{"compound": "Mo (110), bare", "system": "reaction Ta(NtBu)(NMe2)3 → C10H26N4Ta* + H* (by C-H scission; Ta(NtBu)(NMe2)3 = (tert-butylimido)tris(dimethylamido)tantalum), 1.12 nm² periodic slab model", "method": "r²SCAN+rVV10", "remark": "crowded by its periodic images", "partial charge of the reacting C atom at the transition state from Bader analysis [e]": -0.26, "partial charge of the reacting H atom at the transition state from Bader analysis [e]": -0.11}
{"compound": "α-cristobalite SiO2(101) surface with 4.9 single silanol groups/nm²", "system": "reaction O-GaMe2* + O → O-GaMe(CH2)* + OH (hydrogen abstraction by a radical; following O-H* + GaMe3 → O-GaMe2* + CH4; the grafted Ga is bonded to one O and one OH of the surface), computational cell spanning 1.63 nm^2", "method": "r²SCAN+rVV10", "remark": "charges from the smooth valence density", "Bader charge QB (reacting C, TS) [e]": -0.40, "Bader charge QB (reacting H, TS) [e]": 0.26, "Bader charge QB (reacting O, TS) [e]": -0.36}